First-principles data

Formula	Space group	Case	Method	Theoretical smallest direct gap [eV]
Pb2SnTiO6	Fm-3m	-	r²SCAN+SOC	2.809
Bi2Sb4Se6Te3	-	nanosheet	HSE06@PBE	1.492